Computed values

When orthorhombic Zn2CuGaSe4 (Amm2, no. 38) is calculated with r2SCAN meta-GGA, the mass per unit volume is 5.362 g/cm3 and the ⟨dNN⟩ is 2.398 Å. We ran DFT (PBEsol) on Ti2Cu3 (P4/nmm) and found that its mass per unit volume is 7.142 g/cm3, its ⟨dNN⟩ is 2.558 Å, its length of lattice vector a is 3.107 Å, its unit cell dimension c is 13.79 Å and its avg. NN distance at the Ti site (12 neighbors) is 2.739 Å. Experiment gives it a = 3.137 Å (Ti2Cu3 type). We ran DFT (PBEsol) on Fe5PtPdNi (Imma) and found that its mass per unit volume is 10.86 g/cm3, its ⟨dNN⟩ is 2.563 Å, its length of lattice vector a is 7.291 Å, its lattice parameter b is 7.414 Å and its unit cell dimension c is 7.236 Å. When CoAg5 (Cmmm) is calculated with r2SCAN meta-GGA (remark: not the ground state), the mass per unit volume is 10.02 g/cm3, the ⟨dNN⟩ is 2.806 Å, the length of lattice vector a is 3.912 Å, the lattice parameter b is 12.32 Å, the unit cell dimension c is 4.117 Å and the avg. NN distance at the Co site (12 neighbors) is 2.841 Å.